First-principles data

| Crystal | Space group | Case | Functional | Mean atomic volume [Å³/atom] |
|---|---|---|---|---|
| LaAuSe2 | C2/m, no. 12 | under biaxial strain of -1% in the (001) plane | optB86b-vdW | 28.9 |
| RhPt2Zn | I-4m2, no. 119 | - | MS2 | 14.2 |
| NaLiRaSnSe4 | I-4 | +3.6% uniaxial strain along [001] | r2SCAN | 30.1 |
| MgSbAs | Pna21, no. 33 | - | PBEsol | 30.6 |